formula, space group, system, theory, HSE06+G0W0 band gap [eV], minimum spin-conserving direct band gap (HSE06+G0W0) [eV], spin splitting of the conduction band edge (HSE06+G0W0) [eV], exchange splitting of the valence band maximum from G0W0 on top of HSE06 [eV]
Co2F3, #167, start: HSE06, G₀W₀@HSE06, 3.12, 3.41, 0.00, 0.00